Simulation summary

(0001) InTa3S6 surface (No. 189)
functional: r2SCAN meta-GGA
work function: 4.5 eV

Mg5InBi4 (P-3m1), (0001) surface
functional: r2SCAN+rVV10
work function: 4.5 eV